First-principles data

r2SCAN+rVV10 predicts that Co2MnO6H (space group Cm, monoclinic) has a largest atomic magnetic moment of 2.37 μ_B, a saturation magnetisation μ_0M_s of 0.00 T and a ferromagnetic stabilization energy relative to the lowest competing magnetic order of -8 meV per magnetic atom. DFT (r2SCAN) gives Mn2NiAl3 (space group P4/mmm) a D_calc of 5.28 g cm⁻³, an atomization energy per atom of 4.08 eV per atom and a total DOS at the Fermi energy of 0.458 per eV per atom. GW (G₀W₀@r2SCAN) gives Ba2V3PF24 (space group R32, rhombohedral) (start: r²SCAN) a calculated energy gap of 7.99 eV. DFT (r2SCAN) predicts that WBeO4 (space group I4_1/amd, tetragonal) has a ΔEf of -2.44 eV per atom. DFT (r2SCAN) gives ThCrN2 (space group P4/mmm, tetragonal) a D_calc of 9.84 g cm⁻³, an atomization energy per atom of 6.12 eV per atom and a total DOS at the Fermi energy of 0.548 per eV per atom. DFT (r2SCAN) gives CoGaAl2 (space group Cm) a ΔEf of -0.32 eV per atom. DFT (r2SCAN) predicts that LaBaO2 (space group P-3m1, trigonal) has a D_calc of 5.75 g cm⁻³, an atomization energy per atom of 5.88 eV per atom and a total DOS at the Fermi energy of 0.139 per eV per atom. hybrid DFT (HSE06) gives MnAg10K42Te27 (space group C2, monoclinic) a calculated energy gap of 2.40 eV. r2SCAN+rVV10 gives BaZrSe3 (space group Pnma) an elastic shear modulus of 31 GPa and a Young's modulus of 80 GPa. DFT (r2SCAN) predicts that MgSi3 (space group Pbcm, orthorhombic) has a D_calc of 2.19 g cm⁻³, an energy above the convex hull of competing phases of 70 meV atom⁻¹ and an atomization energy per atom of 3.94 eV per atom. DFT (r2SCAN) predicts that HfRhAg3O5 (space group P-1, triclinic) has a calculated energy gap of 1.10 eV. DFT (r2SCAN) gives Cu2Co3Pr (space group P6/mmm, hexagonal) (remark: 4f moments left out) a net spin moment of 0.00 μ_B/atom. DFT (r2SCAN) predicts that W4B (space group I-4m2, tetragonal) has a ΔEf of -0.15 eV per atom. DFT (r2SCAN) predicts that Al2Au5SrAs (space group Pmma, orthorhombic) has a volume per atom of 19.8 A^3/atom. DFT (r2SCAN) gives the Fe5Nb2Zr (10-11) surface (space group P6_3mc, hexagonal) a surface energy of 2.56 J/m^2. DFT (r2SCAN) gives Sc3In2N5 (space group P-3m1) a net spin moment of 0.00 μ_B/atom.